Sr$_{7}$Hf(BO$_{3}$)$_{6}$ (No. 148), (10-11) facet, O termination above B, from the bulk band edges by r2SCAN meta-GGA -> E$_{vac}$ − E$_{VBM}$ 6.48 eV
cubic BaSnO$_{3}$, O interstitial by r2SCAN with HSE06 band edges -> number of unpaired spins in charge state +1 1, number of unpaired spins in charge state 0 0.00